CuZn6O7 [R3m]; MACE-MPA-0 (machine-learned potential); Hill shear modulus 35.05 GPa; Young's modulus (Voigt–Reuss–Hill average) 96.28 GPa; C11 193.1 GPa; C12 103.8 GPa; C13 85.94 GPa; C33 203.8 GPa
Al7InN4P4 [Cm], under biaxial strain of +2% in the (010) plane; PET-MAD-S 1.6 (machine-learned potential); cell volume per atom 16 Å³/atom
CdIn2Se4 [Ama2]; MACE-MPA-0 (machine-learned potential); energy per atom referenced to the I-42m atomic arrangement 10.98 meV per atom
RuCoNiSi6 [Imm2]; DFT-PBE; cell volume per atom 14 Å³/atom
TiTaVSi6 [P2]; PET-MAD-S 1.6 (machine-learned potential); cell volume per atom 14 Å³/atom
ordered GaP0.4As0.6 [Imm2]; DFT (r2SCAN); formation enthalpy -0.5 eV per atom
ordered Ge0.25Sn0.75O [P4mm], using the CdSn3O4 cell parameters; DFT (LDA); computed minimum direct band gap 1.314 eV
wurtzite AlN [P63mc], +1.6% biaxial strain in the (11-20) plane; DFT-PBEsol; strain energy E_s 6.541 meV per atom; mean in-plane stress σ_∥ (positive = tensile) 6.353 GPa